Computed values

Compound & Symmetry & Case & Method & Remark & Result \\
\hline
MnSnTe4Tl2 & I-42m, #121 & - & r²SCANh & not the ground state & calculated max. energy gap near E_F 1.167 eV; calculated highest occupied to lowest unoccupied eigenvalue gap 1.167 eV; max. atomic spin moment m_s 4.609 μ_B \\
RaCrS2 & P4/nmm & - & hybrid DFT (HSE06) & doubtful: it includes the strain energy of another functional's geometry & heat of formation -1.6 eV/atom \\
Al2InP2Sb & I-4m2, #119 & - & mBEEF & - & electron effective mass m* 0.26 m0 \\
BaNOY & Pca21, #29 & (010) face, 8.4 Å thick & r²SCAN+rVV10 & - & valence band maximum below the vacuum level 2.1 eV \\
stannite Cu2HgGeS4 & I-42m & Fe substituting for Ge, 1 in 4 & PBEsol+SOC & doubtful: the moment doesn't fit the electron count, so bands are partly filled on this k-mesh & total magnetization of the cell 3.742 μ_B; max. atomic spin moment m_s 3.086 μ_B; maximum magnitude of the site-projected orbital moment 0.035 μ_B \\
C3Mg2 & C2/m, #12 & (100) face, 9.3 Å thick & hybrid DFT (HSE06) & - & average nearest-neighbour interatomic distance 1.687 Å; slab thickness between the outermost nuclei 9.086 Å; shortest interatomic contact 1.313 Å \\
Si3W5 & C2/c, #15 & tungsten-site hafnium (15-fold site), 1-in-20 replacement & hybrid DFT (HSE06) & - & density of states within about 0.4 eV of the Fermi energy 0.377 states/eV per atom \\
AsRuSe & P21/c, #14 & (110) face, 8.2 Å thick & HISS & doubtful: it includes the strain energy of another functional's geometry & specific surface energy 1.4 J/m2 \\
CoNi2Ta & - & (100) surface slab, thickness of about 7 Å, with substitution of the outermost Co by Ru & DFT-PBEsol & - & work function Φ 4.7 eV \\
Cr3Te8Ti & R-3m, #166 & - & TM & doubtful: it includes the strain energy of another functional's geometry & heat of formation -0.4 eV/atom \\
Ba2FeO6Ti & Fm-3m, #225 & neutral iron vacancy defect, supercell of 40 atoms & DFT (r2SCAN) & - & density of states within about 0.4 eV of the Fermi energy 0.188 states/eV per atom; max. atomic spin moment m_s 2.595 μ_B \\
Al2GaMg2 & P2/m, #10 & - & DFT (r2SCAN) & - & shortest interatomic contact 2.660 Å \\
Cr4TaTi & F-43m, #216 & titanium-site niobium, 1-in-4 replacement & DFT (r2SCAN) & - & substitution energy 0.3 eV \\
AlGa3P3Sb & R3m, #160 & (11-20) face, 4.0 Å thick & sX-LDA & doubtful: it includes the strain energy of another functional's geometry & specific surface energy 0.7 J/m2 \\
CsO3Br & R3m & (11-20) surface, 12.9 Å film & DFT (r2SCAN) & - & calculated direct band gap 4.690 eV \\
FeMn7 & Fm-3m, #225 & - & DFT-PBEsol & - & cell parameter a 6.918 Å \\
rocksalt InP & Fm-3m, #225 & phosphorus-site germanium, 1-in-16 replacement & DFT (LDA) & - & density of states within about 0.4 eV of the Fermi energy 0.513 states/eV per atom \\
GaInSSe & Pmn21, #31 & (100) face, 5.8 Å thick & DFT (LDA) & - & specific surface energy 0.7 J/m2 \\
AlAu8 & I4/mmm, #139 & (101) face, 10.8 Å thick & hybrid DFT (HSE06) & - & density of states within about 0.2 eV of the Fermi energy 0.285 states/eV per atom \\
O3-LiMoO2 & - & (10-10) face, 5.6 Å thick & DFT (r2SCAN) & - & density of states within about 0.2 eV of the Fermi energy 0.293 states/eV per atom \\
NbPtGe & Pnma & - & optB88-vdW & doubtful: it includes the strain energy of another functional's geometry & heat of formation -0.4 eV/atom \\
AgCuS & Pnma, #62 & (100) face, 4.0 Å thick & hybrid DFT (HSE06) & - & electron affinity 3.4 eV \\
Zr3PtN & Cmcm & (110) surface, 12.8 Å film & hybrid DFT (HSE06) & - & calculated band-gap energy 0.0 eV \\
PbSnS2 & P1 & Bi substituting for Sn (site 3 of 3), 1 in 6 & DFT-PBEsol & - & cell parameter a 4.100 Å; lattice parameter b 7.206 Å; cell length c 10.91 Å; doped-site bond distance d_avg, averaged over the 6 nearest neighbours 2.851 Å; relative variation of the volume per atom 1.424 % \\